First-principles data

Formula; System; Functional; Remark; Activation energy from the adsorbed state [eV]; Saddle-point energy relative to the separated reactants [eV]; Effective barrier, defined as the largest rise from any state to a later state [eV]
α-cristobalite SiO2(101) with 4.9 single silanols per nm²; "etch step (*NH)3SiF + HCl(g) → (*NH)2SiClF + *NH2 (HCl breaking the Si-N back bond; NH in place of three of the site's O neighbours), 1.63 nm² cell"; ωB97M-V//r²SCAN+rVV10; "r2SCAN+rVV10 missed its lab check on barriers; a higher saddle may lie on the way; the saddle covers only a later part of the step"; 0.73; 0.28; 0.73